Simulation summary

tetragonal (P42/nmc) ZrO2 with Si on 6.25% of the cation sites and uncompensated vacancies on 1.56% of the O sites, stress-free, one quasi-random Zr30Si2O63 cell | hybrid DFT (HSE06) (remark: not checked against measurements; the tetragonal cell is distorted, and is tetragonal only on average) | calculated band gap (counting any defect levels) 2.16 eV